Computed values

Q: What does GGA-PBEsol give for the band of the rock of NH2 bonded to Si (mixed with the motion of the slab's own bonds; 7 modes per cell) at the reacting site before the step N-H* + MoCl5 → N-MoCl4* + HCl on β-Si3N4(0001) with surface densities of 6.0 nm⁻² for NH2 and 6.0 nm⁻² for NH (1.5 nm² cell) (remark: such values missed their lab check in r2SCAN+rVV10)?
A: The intensity-weighted mean harmonic frequency is 873 cm^-1.

Q: What does DD-r2SCAN give for Ti on Si's site next to interstitial N in 4H-SiC (P63mc) (in its lowest form at each charge) (remark: the spin is unsure; not checked against measurements)?
A: The lowest principal elastic dipole moment at charge +1 and EF = Ev (positive sign: defect expands the lattice) is 13.6 eV, the second-largest principal value of the elastic dipole tensor Pij at q = +1 with the Fermi level at the valence band edge (positive sign for expansion) is 15.9 eV and the highest principal component of the elastic dipole tensor, P_max (charge state +1, Fermi level at the valence band maximum, positive for expansion of the host) is 30.8 eV.

Q: What does HSE give for Be on Ga's site next to Si on Ga's site in β-Ga2O3 (C2/m) (charge +1, spin 1/2, on the Ga site with 4 O at a mean 1.84 Å and the Ga site with 4 O at a mean 1.84 Å, about Cs symmetry, nucleus: Ga with 4 O at 1.83 to 1.87 Å, 3.37 Å from the atom with the most spin, mean of 2 alike) (remark: the isotropic part lacks core polarization)?
A: The ⁶⁹Ga principal hyperfine coupling constant (smallest in magnitude) is -2.00 MHz, the middle principal value of A(⁶⁹Ga) by magnitude is -3.22 MHz and the ⁶⁹Ga principal hyperfine coupling constant (largest in magnitude) is -3.32 MHz.

Task: estimate the PBEsol on r2SCAN geometries result for Bi at the B position (Bi_{B}) in B2 Hf1 (P6/mmm) (remark: not checked against measurements; may not be converged with the cell's size).
Answer: defect formation energy of dissolved Bi, chemical potentials fixed by bulk Bi and bulk B 11.36 eV

Q: What does RPBE on r2SCAN geometries give for Fe diffusion via vacancies in Al2 Pt1 (Fm-3m) (on Al's site, paired with a vacancy of Al) (remark: not checked against measurements)?
A: The binding energy of the solute–vacancy pair (positive values mean binding) is -0.02 eV.

Q: What does r²SCAN give for the La–Al complex (La_{Zr}–Al_{Hf}) in Hf1 O4 Zr1 (Pc) (polar orthorhombic phase, Hf and Zr in alternate (001) planes, charge -2) (remark: such values missed their lab check)?
A: The O 1s EB(defective) − EB(pristine) in the initial-state picture for an atom 4.3 Å from the defect centre is -0.48 eV.

Task: estimate the r²SCAN result for an O atom (bonded to 2 In and 1 Ga; 2.79 Å from the defect) at interstitial H (charge -1; as H on metal; nearest metals In at 1.9 Å, In at 2.2 Å, Ga at 2.8 Å, Zn at 2.9 Å and In at 2.9 Å) in amorphous mixed oxide of indium, gallium and zinc in the atomic proportions 3:1:1 (remark: not checked against measurements; a learned potential made the glass; usually not the lowest form at this charge; without the cell's charged background, about 0.2 eV higher per unit of positive charge; with the core hole its sign may differ).
Answer: O 1s binding energy shift without final-state effects, relative to the O average in the defect-free film 0.41 eV and change in the atom's initial-state O 1s binding energy on introducing the defect -0.05 eV

Task: estimate the r²SCAN result for Nb at an Mo site in a-Mo2C (mean over sites) (remark: not checked against measurements; a learned potential made the glass; sites were chosen for an easy hop of the host's atom).
Answer: vacancy binding energy, Eb, with a neighbouring Mo vacancy (positive if attractive) 0.13 eV, energy barrier for hopping into an adjacent Mo vacancy 0.82 eV and vacancy-hop activation energy relative to Mo self-diffusion (migration barrier difference minus binding energy) -0.36 eV

Q: What does LAK on r2SCAN geometries give for an O atom (bonded to 1 Ga and 3 Zn; 3.33 Å from the defect) at an O vacancy holding one H (charge +1; as H on metal; the missing O was bonded to 2 Ga and 2 Zn; nearest metals Zn at 1.8 Å, Ga at 1.9 Å, Ga at 2.4 Å, Zn at 2.4 Å and Ga at 3.5 Å) in amorphous mixed oxide of indium, gallium and zinc in the atomic proportions 1:3:6 (remark: such values missed their lab check; a learned potential made the glass)?
A: The ¹⁷O quadrupole coupling constant (C_Q) is -2.35 MHz.

Task: estimate the optB86b-vdW on r2SCAN geometries result for Pt on Si's site in Pd2Si (P-62m) (the lowest of the inequivalent sites, rich limits set by the pure elements or spontaneous vacancies, ignoring other compounds) (remark: not checked against measurements).
Answer: solution energy of Pt under Pd-rich conditions, relative to bulk Pt 0.07 eV and solution energy of Pt under Si-rich conditions, relative to bulk Pt 2.09 eV

Task: estimate the RPBE on r2SCAN geometries result for vacancy-mediated Ir diffusion on the N sublattice in Al1 N2 Ti1 (I41/amd) (an ordered alloy) (remark: the same calculation in r2SCAN missed its lab check; diffusion in real samples may be far faster).
Answer: activation energy of diffusion with equilibrium vacancies, referenced to N2 5.24 eV

Task: estimate the DD-PBE0 on HSE06 geometries result for the H–N complex (H_{i}–N_{As}) in ZB GaAs (charge 0, spin 1/2, about C3v symmetry, nucleus: Ga with 1 H at 2.19 Å and 3 As at 2.43 Å, with the most spin).
Answer: net spin within the atom's Voronoi cell 0.288 electrons

Q: What does binary-encounter-Bethe (BEB) theory on G0W0 levels//ωB97X-D3(BJ) give for gaseous SbMe2Ph (name: dimethyl(phenyl)antimony) (remark: not checked against measurements)?
A: The total electron ionization cross section at 70 eV is 25.8 Å², the total electron ionization cross section at 100 eV is 24.6 Å², the total electron ionization cross section at 200 eV is 18.9 Å², the total electron ionization cross section at 500 eV is 10.8 Å² and the total electron ionization cross section at 1000 eV is 6.49 Å².

Task: estimate the G0W0@ωB97X-D3(BJ)//ωB97X-D3(BJ) result for gaseous Co(CO)(NO)(PF3) (name: carbonyl(nitrosyl)(trifluorophosphine)cobalt) (remark: not checked against measurements; spin-contaminated).
Answer: negative of the energy of occupied level 13 relative to vacuum, counted from the highest, degenerate levels grouped 16.2 eV, negative of the energy of occupied level 14 relative to vacuum, counted from the highest, degenerate levels grouped 16.2 eV, negative of the energy of occupied level 15 relative to vacuum, counted from the highest, degenerate levels grouped 16.5 eV, negative of the energy of occupied level 16 relative to vacuum, counted from the highest, degenerate levels grouped 16.5 eV, negative of the energy of occupied level 17 relative to vacuum, counted from the highest, degenerate levels grouped 16.6 eV and negative of the energy of occupied level 18 relative to vacuum, counted from the highest, degenerate levels grouped 17.2 eV

Q: What does r2SCAN+rVV10 on rev-vdW-DF2 geometries give for an ordered monolayer of the aminosilane C16H37NSi (O-H* + R-SiMe2(NMe2) → O-SiMe2R* + HNMe2, R = dodecyl) on Si(111), with one OH on each top Si atom (2.61 molecules per nm², 1 per cell) (remark: this kind of calculation missed its lab check; such changes were mostly too negative)?
A: The surface-dipole contribution to the work function change on coating (vacuum-level step, no band bending) is -0.17 eV.

Task: estimate the HSE06-D3(BJ)//r2SCAN+rVV10 with a CCSD(T) cluster correction result for the reaction O-H* + O-InEt2* → (O)2InEt* + C2H6 (later ligand exchange; following O-H* + InEt3 → O-InEt2* + C2H6; the grafted In is bonded to one O and one OH of the surface) on a-SiO2 (4.1 OH/nm²) (1.45 nm² cell) (remark: not checked against measurements; one patch of a glass that a learned potential made).
Answer: reaction energy ΔE with the products at infinite separation 0.02 eV, ΔE to the adsorbed products (before desorption) -0.25 eV and ΔE_des (gaseous product) 0.27 eV

Q: What does r²SCAN give for a Zn atom (bonded to 4 O; 3.85 Å from the defect) at interstitial H (charge +1; as a hydroxyl; nearest metals Ga at 2.4 Å, Zn at 2.5 Å, Ga at 2.6 Å, Zn at 3.1 Å and Zn at 3.1 Å) in Ga-Zn-O in the amorphous phase (Ga:Zn at. ratio 1:1) (remark: not checked against measurements; a learned potential made the glass; includes a lasting rearrangement of the glass; without the cell's charged background, about 0.2 eV higher per unit of positive charge; with the core hole its sign may differ)?
A: The Zn 1s binding energy shift without final-state effects, relative to the Zn average in the defect-free film is 0.97 eV and the change in the atom's initial-state Zn 1s binding energy on introducing the defect is -0.09 eV.

Q: What does PBEsol on r2SCAN geometries give for Ga diffusion via vacancies in N1 Ta1 (P-6m2) (on N's site, paired with a vacancy of N) (remark: not checked against measurements; may not be converged with the cell's size)?
A: The binding energy of the solute–vacancy pair (positive values mean binding) is 0.77 eV.

Q: What does LAK on r2SCAN geometries give for an In atom (bonded to 5 O; to 6 O without the defect; 2.57 Å from the defect) at an O vacancy (charge 0; the missing O was bonded to 1 In and 3 Zn; nearest metals Zn at 1.6 Å, Zn at 1.8 Å, Zn at 1.8 Å, In at 2.6 Å and Zn at 3.1 Å) in In-Zn-O in the amorphous phase (In:Zn at. ratio 1:3) (remark: such values missed their lab check, which had only other elements; a learned potential made the glass)?
A: The ¹¹⁵In nuclear quadrupole coupling constant (C_Q) is 148 MHz.

Q: What does r2SCAN+rVV10 give for the reaction O-H* + Sn(NMe2)4 → O-Sn(NMe2)3* + HNMe2 (first ligand exchange) on hydroxylated m-HfO2(-111) (2.3 terminal OH, 2.3 bridging OH and 2.3 H2O per nm²) (1.31 nm² cell) (remark: this method missed its lab check on barriers; a barrierless path may exist)?
A: The Ea from the adsorbed state is 0.08 eV, the apparent activation energy (TS relative to the separated reactants) is -1.32 eV and the reverse activation energy from the adsorbed products is 0.07 eV.

Task: estimate the RPBE on rescaled r2SCAN geometries result for interstitial N paired with Ru substituting for Mo in Mo (Im-3m) (108-site supercell) (remark: not checked against measurements; the interaction reaches far, so further shells and periodic images may matter).
Answer: binding energy of the lowest-energy configuration found (positive = attractive) 0.194 eV

Q: What does ωB97M-V/SMD//B3LYP-D4 with no outer waters give for the aqueous conversion of [Ga(CH2N5)(CH3N5)(OH)2(H2O)] (trigonal bipyramidal, singlet, ligand bound by 2 ring N, protonated at ring N) to [Ga(CH3N5)2(OH)3] (trigonal bipyramidal, singlet, ligand bound by 2 ring N, protonated at ring N ×2) (balanced by liquid water; ligand, in any protonation state: 5-aminotetrazolate) (remark: not checked against measurements)?
A: The standard Gibbs energy change at 25 °C is 7.4 kJ mol⁻¹.

Q: What does DD-r2SCAN give for the Be–B complex (Be_{Ga}–B_{Ga}) in wurtzite GaN (net spin 1 μB at charge 0 and 0 μB at charge -1) (remark: the pair isn't bound at some charges)?
A: The configuration-coordinate difference ΔQ between the q = 0 and q = -1 equilibrium geometries is 2.67 amu^½ Å and the maximum atomic displacement between charge states 0 and -1 is 0.47 angstrom.

Q: What does r2SCAN+rVV10 give for a loss peak (mostly the O-H stretch of OH bonded to Ga and Mo) in the infrared difference spectrum (after less before, reacting groups only, field normal to the surface, 20 cm-1 line width) of the step O-MoO2Cl* + H2O → O-MoO2(OH)* + HCl (earlier: MoO2Cl2 binds at O-H and loses Cl as HCl) on amorphous InGaZnO4 with a surface OH density of 6.9 nm⁻² (1.2 nm² cell) (remark: such values missed their lab check in r2SCAN+rVV10; one small patch, and a learned potential made the glass; the product may have lower forms)?
A: The harm. freq. is 3810 cm^-1.

Q: What does r2SCAN+rVV10 give for Mg-doped zinc-blende ZnS (41.7% of cations replaced) (stress-free, one quasi-random Zn28Mg20S48 cell)?
A: The average AIM (Bader) charge of Zn is 0.97 e, the average AIM (Bader) charge of Mg is 1.67 e and the average AIM (Bader) charge of S is -1.26 e.

Task: estimate the r2SCAN+rVV10 result for Li-Ta co-doped h-BN-like GaN (4.17% Li, 4.17% Ta of cation sites), constrained to be planar (stress-free, one quasi-random Ga44Li2Ta2N48 cell) (remark: not checked against measurements).
Answer: lattice constant a 3.312 angstrom and lattice parameter c 4.699 angstrom

Q: What does optB88-vdW on rev-vdW-DF2 geometries give for an ordered monolayer of the sulfonic acid C4H10O3S (R-SO3H → RSO3* + H*, R = butyl, H* on a surface anion) on bare rutile SnO2(110) (4.66 molecules per nm², 2 per cell) (remark: this kind of calculation missed its lab check; sensitive to the slab's thickness; such changes were mostly too negative; not every molecule is bonded to the surface)?
A: The surface-dipole contribution to the work function change on coating (vacuum-level step, no band bending) is -0.64 eV.

Task: estimate the optB86b-vdW on r2SCAN geometries result for Sb solute in N1 Nb2 (P-31m) (rich limits set by the pure elements or spontaneous vacancies, ignoring other compounds) (remark: not checked against measurements; a lower, disordered structure isn't counted; this route is in doubt).
Answer: equilibrium activation energy for diffusion by the interstitial mechanism, relative to its most stable site (Nb-rich limit) 4.86 eV and equilibrium activation energy for diffusion by the interstitial mechanism, relative to its most stable site (N-rich limit) 6.43 eV

Task: estimate the transition-state theory with Eckart tunneling on CCSD(T)//ωB97X-D3(BJ) result for the formation of GeCl3SiHCl2 from GeCl4 and SiHCl via gas-phase insertion (remark: the same calculation in ωB97M-V missed its lab check on rates; may be far slower at low pressure; its basis overbinds saddles with such heavy atoms, so the barrier is probably too low).
Answer: log10 k at 100 °C (high-pressure limit, k in cm³ molecule⁻¹ s⁻¹) -16.1, log10 k at 200 °C (high-pressure limit, k in cm³ molecule⁻¹ s⁻¹) -15.7, log10 k at 300 °C (high-pressure limit, k in cm³ molecule⁻¹ s⁻¹) -15.4 and log10 k at 400 °C (high-pressure limit, k in cm³ molecule⁻¹ s⁻¹) -15.2

Task: estimate the transition-state theory on r2SCAN+rVV10 result for the reaction Se-Se + H2 → Se-H + H-Se of one molecule with one Se-Se bond in a-GeSe2 (at one 2.31 Å bond picked for a low transition state and for a low product, with the attacked Se bonded to 1 Se and 1 Ge, and the leaving Se to 1 Se and 1 Ge at an angle of 100° to the bond) (remark: not checked against measurements; a learned potential made the glass; other bonds change too; may be several orders of magnitude too high; the highest of 2 saddles; a higher saddle may lie on the way; no tunnelling or back reaction).
Answer: log10 of the first-order rate constant in s⁻¹ at 25 °C for a molecule adjacent to the bond -6.0 and base-10 logarithm of the per-bond reaction rate in s⁻¹ under equilibrium with the gas phase (p = 1 bar, T = 25 °C) -8.4

Q: What does harmonic transition-state theory on RPBE//rev-vdW-DF2 give for the reaction Zr(CH3)2Cp2* + H* → Zr(CH3)2(Cp)* + CpH* on Si-terminated ZrSi2(021) (axes c < a < b) (remark: the saddle is only one stage's, and another may be higher; a much lower path may exist; DFT didn't follow the whole path)?
A: The base-10 logarithm of the per-site forward rate constant in s⁻¹ at 200 °C and unit coverages is -15.2, the base-10 logarithm of the per-site forward rate constant in s⁻¹ at 300 °C and unit coverages is -10.2, the base-10 logarithm of the per-site forward rate constant in s⁻¹ at 400 °C and unit coverages is -6.7 and the log10 kb (s⁻¹ per site, unit coverages) at 300 °C is -6.5.

Q: What does HSE give for vacancy-mediated F diffusion on the O sublattice in rhombohedral LaAlO3 (R-3c) (path: the lowest for long-range travel, charge +3) (remark: rough, as the host's stress is far from linear; the pair may not be bound; a rival form or path lies close; an unconfirmed saddle; not checked against measurements)?
A: The pressure derivative of the migration barrier, dE_m/dP is 4.9 Å^3, the rate of change of the diffusion barrier with equibiaxial tensile strain in the (001) plane is -80 meV/%, the lowest (signed) strain coefficient of the migration energy among orientations, under uniaxial tension along [100] is -44 meV/% and the highest change in migration barrier per unit tensile strain over all orientations, uniaxial stress along [100] is 7 meV/%.